HSE06 predicts that a C dopant on an O site neighboring a C dopant on an O site in HfO2 (#29) (in its lowest form at each charge) (remark: not checked against measurements) has a transition level above valence band (+1/0) of 3.47 eV, a pressure coefficient of the transition level's height above the valence band (+1/0) of -4 meV/GPa and a pressure coefficient of the transition level's depth below the conduction band (+1/0) of 13 meV/GPa.
LAK on r²SCAN geometries predicts that a Ga atom (neighbours O at 1.82, 1.82, 1.87 and 1.89 Å; nearest metal Ga at 2.93 Å; 2.61 Å from the defect) at interstitial H (charge +1; as a hydroxyl; nearest metals Ga at 2.4 Å, Zn at 2.6 Å, Ga at 2.6 Å, Ga at 3.1 Å and Zn at 3.1 Å) in amorphous InGaZnO4 (a-InGaZnO4) (remark: such values missed their lab check; a learned potential made the glass) has a quadrupole coupling C_Q of ⁷¹Ga of -23.1 MHz and a field-gradient asymmetry η of 0.67.
PBEsol ΔSCF on HSE06 geometries predicts that an O atom (bonded to 3 Hf at 2.03 to 2.16 Å; 7.2 Å into the amorphous HfO2 from the interface) in a stack of HfO2 on (001) silicon (remark: atoms' shifts narrowly missed their lab check; one small model of the interface) has a core-level O 1s binding-energy shift (relative to the mean line inside the amorphous HfO2) of -0.20 eV, an initial-state part of the O 1s shift (relative to the mean line inside the amorphous HfO2) of -0.18 eV and a final-state (screening) part of the O 1s shift (relative to the mean line inside the amorphous HfO2) of -0.02 eV.
transition-state theory on r²SCAN+rVV10 gives the reaction Mo(NMe2)4 → C8H23MoN4* + H* (by C-H scission; Mo(NMe2)4 = tetrakis(dimethylamido)molybdenum) on bare C54 TiSi2(001) surface (1.57 nm² cell, gas at 10 Pa) (remark: this method missed its lab check on sticking probabilities; assumes that the H is carried off; other bonds change too; the slab has a lower form) a log10 of the net rate per site in s⁻¹, ignoring competing reactions (150 °C) of 4.1, a log10 of the net rate per site in s⁻¹, ignoring competing reactions (250 °C) of 4.1, a log10 of the net rate per site in s⁻¹, ignoring competing reactions (350 °C) of 4.1 and a log10 of the net rate per site in s⁻¹, ignoring competing reactions (450 °C) of 4.1.
LAK on r²SCAN geometries predicts that a Ga atom (bonded to 5 O; 3.73 Å from the defect) at interstitial H (charge -1; as a hydroxyl; nearest metals Ga at 2.4 Å, In at 2.5 Å, In at 2.8 Å, Ga at 2.9 Å and Ga at 3.0 Å) in amorphous indium gallium oxide with an atomic In:Ga ratio of 1:2 (remark: such values missed their lab check; a learned potential made the glass; it may ionize in a larger cell; metals trap two of the electrons, and in HSE06 such forms are almost never as stable as charge +1) has a quadrupole coupling C_Q of ⁷¹Ga of 8.5 MHz.
r2SCAN predicts that a Ga atom (bonded to 4 O at 1.79 to 1.89 Å) in non-crystalline In–Ga–Zn oxide with [In]:[Ga]:[Zn] = 1:2:1 (defect-free, quenched sample 3) (remark: such values missed their lab check; a learned potential made the glass) has a quadrupole coupling C_Q of ⁷¹Ga of 19.4 MHz and a field-gradient asymmetry η of 0.58.
transition-state theory on r²SCAN+rVV10 gives bis(tert-butylimido)bis(dimethylamido)molybdenum adsorbed on a full inhibitor layer of ethanol (bound by EtOH + OH* → C2H5O* + H2O; 5.4 per nm²) on a-Al2O3 (7.2 OH/nm²) (1.11 nm² cell) (remark: not checked against measurements; crowded by its periodic images; one patch of a glass that a learned potential made; the slab has a lower form; with estimated vibrations) a Arrhenius activation energy of molecular desorption (250 °C) of 0.73 eV, a log10 of the prefactor of molecular desorption in s⁻¹ (250 °C) of 19.7, a log10 of the rate constant of molecular desorption in s⁻¹ (150 °C) of 11.0 and a log10 of the rate constant of molecular desorption in s⁻¹ (250 °C) of 12.7.
rev-vdW-DF2 predicts that an adlayer of EtCp on Al-terminated RuAl(100) (1.07 nm² cell) has a work function (3.7 per nm²) of 3.74 eV and a mean Bader charge per adsorbate (3.7 per nm²) of -0.78 e.
harmonic transition-state theory on r²SCAN+rVV10//rev-vdW-DF2 predicts that IrF6* dissociation to IrF5* + F* on NH/Ir(111) with 5.8 NH species/nm² (1.03 nm² cell) (remark: the same calculation in rev-vdW-DF2 missed its lab check on clean surfaces' barriers; the layer rearranges into a higher form than its reference, and a lower one may exist; may be too fast, as any rise to the separated fragments isn't counted) has a log10 of the forward rate constant in s⁻¹ (200 °C) of 6.8, a log10 of the forward rate constant in s⁻¹ (300 °C) of 7.8, a log10 of the forward rate constant in s⁻¹ (400 °C) of 8.5 and a log10 of the reaction probability per collision from the gas (300 °C, if the layer doesn't block it) of 0.0.
DD-r²SCAN predicts that a Si self-interstitial in β-N4Si3 (net spin 0 μB at charge +2 and 1 μB at charge +1) has a mass-weighted displacement ΔQ between the charge states (+2/+1) of 2.60 amu^½ Å and a largest displacement of an atom between the charge states (+2/+1) of 0.40 Å.
B2GP-PLYP-D3(BJ)//ωB97X-D3(BJ) gives the gas-phase dissociative electron attachment e⁻ + CuCl(NCMe) → Cu(NCMe) + Cl⁻ (NCMe: acetonitrile) (remark: not checked against measurements) a thermochemical threshold energy at 0 K of 1.63 eV.
ωB97X-D3(BJ) gives gaseous BFCl2⁻ (doublet, anion of: dichlorofluoroborane) a harmonic wavenumber (mode 1 of 6 in ascending order) of 218 cm-1, a harmonic wavenumber (mode 2 of 6 in ascending order) of 302 cm-1, a harmonic wavenumber (mode 3 of 6 in ascending order) of 390 cm-1, a harmonic wavenumber (mode 4 of 6 in ascending order) of 565 cm-1, a harmonic wavenumber (mode 5 of 6 in ascending order) of 661 cm-1 and a harmonic wavenumber (mode 6 of 6 in ascending order) of 1066 cm-1.
transition-state theory on r²SCAN+rVV10 predicts that the reaction O-H* + Ru(tmm)(CO)3 → O-Ru(CO)3(tmm·H)* (Ru(tmm)(CO)3 = tricarbonyl(trimethylenemethane)ruthenium) at a full inhibitor layer of butylphosphonic acid (bound by BuPO3H2 + OH* → PC4H10O3* + H2O; 3.4 per nm²) on amorphous TiO2 with 4.1 OH per nm² (1.46 nm² cell, gas at 10 Pa) (remark: not checked against measurements; from a constrained structure, not a true saddle; one patch of a glass that a learned potential made; the final products' energy is unknown; with estimated vibrations) has a log10 of the net rate per site in s⁻¹, ignoring competing reactions (150 °C) of -63.1, a log10 of the net rate per site in s⁻¹, ignoring competing reactions (250 °C) of -51.2 and a log10 of the net rate per site in s⁻¹, ignoring competing reactions (350 °C) of -43.1.
RPBE on rescaled r²SCAN geometries gives F trapped at a vacancy of N in WN (Pm-3m) (F next to 4 W and 8 N, including the vacancy's formation, F taken from F2 gas, removed N referred to the pure element) (remark: not checked against measurements) a solution energy (without zero-point energy) of -1.22 eV and a solution energy (with zero-point energy from r2SCAN) of -1.19 eV.
r2SCAN predicts that an O atom (bonded to 2 In and 1 Ga at 1.81 to 2.16 Å) in non-crystalline In–Ga–Zn oxide with [In]:[Ga]:[Zn] = 10:1:1 (defect-free, quenched sample 4) (remark: such values missed their lab check; a learned potential made the glass) has a quadrupole coupling C_Q of ¹⁷O of 4.12 MHz and a field-gradient asymmetry η of 0.49.
r2SCAN gives the N-terminated (111) interface of NaCl-structure TiN with (111)-oriented FCC Cu (listed from the bottom up, matched at 9:13 surface cells, strained by up to 0.8%, each crystal's close-packed rows turned from the last one's by 14°) (remark: an idealized interface) an interlayer spacing (between the lower TiN and the upper Cu) of 1.76 Å, a shortest N-Cu distance (between the lower TiN and the upper Cu) of 1.92 Å and a shortest Ti-Cu distance (between the lower TiN and the upper Cu) of 2.80 Å.